Compound & Space group & Case & measured & Theory & Remark & Result \\
\hline
MnP-type NiSi & Pnma & (001) surface, 5.5 Å film & NiSi (Pnma): work function 4.7 eV & DFT (PBE) & - & work function φ 4.26 eV \\
HfTa2NbO8 & Imm2 & (010) surface, 7.0 Å film & - & r2SCAN meta-GGA & - & near-Fermi-level density of states (DOS, window half-width ≈ 0.2 eV) 0.307 states/eV per atom \\
α-cristobalite SiO$_{2}$ & P4$_{1}$2$_{1}$2 & neutral oxygen vacancy, 24-atom supercell, O-rich conditions & - & WC & doubtful: it includes the strain energy of another functional's geometry & formation energy 5.01 eV \\
trigonal TaNbC$_{2}$ & P$\bar{3}$m1 & neutral nitrogen interstitial defect, 32-atom supercell & - & PW91 & - & near-Fermi-level density of states (DOS, window half-width ≈ 0.4 eV) 0.262 states/eV per atom \\
GaNbO4 & I-4m2 & (100) surface, 3.8 Å film & - & DFT (PBEsol) & - & mean nearest-neighbour (NN) spacing 1.881 Å; distance between the top and bottom atomic planes of the slab 3.076 Å; minimum interatomic distance 1.807 Å \\
monoclinic TiTaGe$_{2}$Si$_{2}$ & C2 & - & - & r2SCAN meta-GGA & - & cell length a 4.898 Å; lattice parameter b 8.492 Å; lattice parameter c 4.981 Å; D$_{calc}$ 7.905 g/cc; mean nearest-neighbour (NN) spacing 2.575 Å; conventional unit cell angle β 119.2 degrees \\
monoclinic CdHfO$_{3}$ & C2/m & - & - & DFT (PBEsol) & doubtful & V/N 13.6 A^3/atom \\
trigonal Mg$_{2}$ZnS$_{3}$ & P$\bar{3}$m1 & - & - & PET-MAD-S 1.6 (machine-learned potential) & - & V/N 17.2 A^3/atom \\